Simulation summary

Compound	Case	Functional	Remark	Result
the gas-phase ligand exchange MoHCl3 + SiH4 → MoH2Cl2 + SiH3Cl	-	ωB97X-D3(BJ)	-	Δ_rS(298 K, 1 bar) 20.6 J/(mol K); ZPE contribution to the enthalpy of reaction -1.0 kJ/mol
Ti(NH2)Br3 + NH3 → Ti(NH2)2Br2 + HBr (gas-phase protonolysis)	-	ωB97X-D3(BJ)	-	Δ_rS(298 K, 1 bar) -12.9 J/(mol K); ZPE contribution to the enthalpy of reaction -10.0 kJ/mol
ligand-exchange pathway from SiH(CH3)3 + SiCl(CH3)3 to SiHCl(CH3)2 + Si(CH3)4 in the gas phase	-	ωB97X-D3(BJ)	-	Δ_rS(298 K, 1 bar) -3.3 J/(mol K); ZPE contribution to the enthalpy of reaction 0.0 kJ/mol
the gas-phase reaction Hf(vinyl)(OMe)3 → Hf(OMe)3 + vinyl	-	PBE0-D3(BJ)	not checked against measurements	ΔS_rxn at 298 K and 1 bar 180 J/(mol K)
reaction of Ni(tmeda)Cl2 with F in the gas phase to form Ni(CH3N(CH3)CH2CHN(CH3)CH3)Cl2 + HF	tmeda: tetramethylethylenediamine	ωB97X-D3(BJ)	spin-contaminated	Δ_rS(298 K, 1 bar) 33.3 J/(mol K); ZPE contribution to the enthalpy of reaction -12.1 kJ/mol
gas-phase protolysis Rh(EtCp)(cod) + HCl → Rh(cod)Cl + EtCpH	EtCpH: 1-ethylcyclopentadiene, cod: 1,5-cyclooctadiene	ωB97X-D3(BJ)	-	Δ_rS(298 K, 1 bar) 59.2 J/(mol K); ZPE contribution to the enthalpy of reaction 8.2 kJ/mol
the gas-phase protolysis ZrHF3 + H2 → ZrH2F2 + HF	-	ωB97X-D3(BJ)	-	Δ_rS(298 K, 1 bar) 23.7 J/(mol K); ZPE contribution to the enthalpy of reaction 7.8 kJ/mol
gas-phase insertion pathway from WBr5 + SiF2 to W(SiBrF2)Br4	-	ωB97X-D3(BJ)	an atom bridges the metal and another atom in the product	Δ_rS(298 K, 1 bar) -180.6 J/(mol K); ZPE contribution to the enthalpy of reaction 7.9 kJ/mol